Calculated properties

| compound | symmetry | theory | result |
|---|---|---|---|
| PbSnTe2 | R-3m | r2SCAN+rVV10 | lattice contribution to the thermal conductivity at room temperature, maximized over direction (Boltzmann equation, r2SCAN functional) 1.15 W m⁻¹ K⁻¹ |
| Rh2Si | P-62m | r²SCAN | magnetic moment 0.00 μ_B/atom |